Calculated properties

## NiAs-type CuSn (P63/mmc)
PBEsol results
elastic constant C13: 57.30 GPa
elastic constant C33: 169.2 GPa
elastic constant C44: 54.84 GPa
polycrystalline Poisson's ratio ν (Hill average): 0.311
longitudinal sound velocity v_l (polycrystalline): 4.197 km s⁻¹
transverse acoustic velocity v_T in polycrystalline form: 2.200 km s⁻¹

## wurtzite MgO
PBEsol results
elastic constant C13: 99.88 GPa
elastic constant C33: 105.0 GPa
elastic constant C44: 61.56 GPa
polycrystalline Poisson's ratio ν (Hill average): 0.339
longitudinal sound velocity v_l (polycrystalline): 7.715 km s⁻¹
transverse acoustic velocity v_T in polycrystalline form: 3.811 km s⁻¹
experiment: MgO (Fm-3m): Poisson's ratio = 0.18 (298 K); MgO (periclase, Fm-3m): transverse speed of sound = 5.964 km/s (polycrystal, 307.6 K); MgO (rock salt, Fm-3m): longitudinal speed of sound = 9.67 km/s (300 K, Hill average of single-crystal constants, ultrasonic pulse)

## Mg₂TiSiO₆ (R3, No. 146)
PBEsol results
elastic constant C13: 87.06 GPa
elastic constant C33: 291.2 GPa
elastic constant C44: 88.34 GPa
polycrystalline Poisson's ratio ν (Hill average): 0.268
longitudinal sound velocity v_l (polycrystalline): 9.085 km s⁻¹
transverse acoustic velocity v_T in polycrystalline form: 5.113 km s⁻¹

## Ga₂TeSe (P3̄m1, No. 164)
PBE+D3(BJ) results
elastic constant C13: 10.70 GPa
elastic constant C33: 37.75 GPa
elastic constant C44: 10.26 GPa
polycrystalline Poisson's ratio ν (Hill average): 0.242

## CaIn₂Te₄ (I4̄, No. 82)
AM05 results
elastic constant C13: 19.05 GPa
elastic constant C33: 15.87 GPa
elastic constant C44: 7.37 GPa
polycrystalline Poisson's ratio ν (Hill average): 0.352
longitudinal sound velocity v_l (polycrystalline): 2.414 km s⁻¹
transverse acoustic velocity v_T in polycrystalline form: 1.153 km s⁻¹

## GaAl₂P₃ (I4̄m2, No. 119), with the lattice vectors of GaAl₂As₃
r2SCAN results
elastic constant C13: 28.77 GPa
elastic constant C33: 102.2 GPa
elastic constant C44: 60.46 GPa
polycrystalline Poisson's ratio ν (Hill average): 0.149
longitudinal sound velocity v_l (polycrystalline): 6.728 km s⁻¹
transverse acoustic velocity v_T in polycrystalline form: 4.320 km s⁻¹

## Ca₃BAsO₃ (P6₃/mmc, No. 194)
PBE results
elastic constant C13: 28.34 GPa
elastic constant C33: 94.50 GPa
elastic constant C44: 33.90 GPa

## Hf2N2Se (P-3m1), on the lattice of Hf2N2S
PBEsol results
elastic constant C13: 133.6 GPa
elastic constant C33: 332.8 GPa
elastic constant C44: 130.9 GPa
polycrystalline Poisson's ratio ν (Hill average): 0.293
longitudinal sound velocity v_l (polycrystalline): 5.604 km s⁻¹
transverse acoustic velocity v_T in polycrystalline form: 3.030 km s⁻¹

## InGa3SeS3 (P3m1)
PBE+D3(BJ) results
elastic constant C13: 10.57 GPa
elastic constant C33: 39.06 GPa
elastic constant C44: 9.49 GPa
polycrystalline Poisson's ratio ν (Hill average): 0.252

## GaBPSb (P3m1, No. 156)
LDA results
elastic constant C13: 28.67 GPa
elastic constant C33: 247.2 GPa
elastic constant C44: 50.18 GPa
polycrystalline Poisson's ratio ν (Hill average): 0.213
theoretical Vickers hardness (H_v, empirical model): 10.34 GPa
longitudinal sound velocity v_l (polycrystalline): 6.010 km s⁻¹

## ZnHgS₂ (P4̄m2, No. 115)
PBE+D4 results
elastic constant C13: 58.51 GPa
elastic constant C33: 85.82 GPa
elastic constant C44: 29.76 GPa
polycrystalline Poisson's ratio ν (Hill average): 0.356
longitudinal sound velocity v_l (polycrystalline): 3.944 km s⁻¹
transverse acoustic velocity v_T in polycrystalline form: 1.865 km s⁻¹

## ZnSiN₂ (P3m1, No. 156)
PBE results
elastic constant C13: 76.12 GPa
elastic constant C33: 370.3 GPa
elastic constant C44: 63.38 GPa